First-principles data

* hexagonal MnGe (P6/mmm), (10-10)-oriented surface, t_film = 11.6 Å: r2SCAN+rVV10 DOS near EF (about ±0.2 eV) 0.441 states/eV per atom, spin polarization near EF -5.62 %, maximum atom-resolved spin moment 3.149 Bohr magnetons
* rhombohedral Mg2PbMnO6 (R3): MS-PBEl maximum atom-resolved spin moment 2.764 Bohr magnetons
* rhombohedral Ti3In2 (R-3m), (0001)-oriented surface, t_film = 4.9 Å: GGA-PBEsol surface formation energy 1.65 J/m²
* cubic TiNbVIr (F-43m), (110)-oriented surface, t_film = 8.7 Å: SOGGA DOS near EF (about ±0.2 eV) 1.058 states/eV per atom